DFT results

BaSrMnTeO6 (F-43m)
functional: PBEsol
remark: not the ground state
Debye temperature (elastic): 383.0 K

SrCd2Bi2 (P-3m1)
functional: HSE12s
Debye temperature (elastic): 161.3 K

TiRh5 (Cmmm)
functional: PBEsol
Debye temperature (elastic): 500.5 K

tetragonal ZrPd2Au (I4/mmm)
functional: HSE06
Debye temperature (elastic): 314.3 K

orthorhombic Ga3InAs2Sb2 (Pmm2)
functional: PET-OMAD-S (machine-learned potential)
Debye temperature (elastic): 244.9 K

tetragonal Ba2LuO3Br (P4/nmm)
functional: PBEsol
Debye temperature (elastic): 276.8 K

tetragonal Mo3In (P4/mmm)
functional: PBEsol
Debye temperature (elastic): 361.2 K

tetragonal InAlPAs (P-4m2)
functional: PBEsol
Debye temperature (elastic): 328.9 K

Fe2SiGe (P4/mmm)
functional: PBEsol
Debye temperature (elastic): 498.0 K

Cu2CdTiS2Se2 (Fmm2)
functional: PBEsol
Debye temperature (elastic): 220.8 K

hexagonal Ba2Mg2Bi2O (P63/mmc)
functional: PBEsol
Debye temperature (elastic): 212.6 K

tetragonal MgHgZn2Se4 (I-42m)
functional: PBEsol
Debye temperature (elastic): 216.8 K